## (V_As + H) near the interface of cation-terminated In0.5Ga0.5As(001) with overlying Al2O3, 7.9 Å into In0.5Ga0.5As from interface 1 (cation-terminated top (001) face of In0.5Ga0.5As, in contact with Al2O3)
r2SCAN meta-GGA results
remark: one site in one model; this method missed its lab check
Ga-H bond length (charge state 0): 1.566 Å
harmonic Ga-H stretch wavenumber (charge state 0): 1845 cm-1
anharmonic Ga-H stretch wavenumber (charge state 0): 1765 cm-1
harmonic Ga-D stretch wavenumber (charge state 0): 1314 cm-1
anharmonic Ga-D stretch wavenumber (charge state 0): 1274 cm-1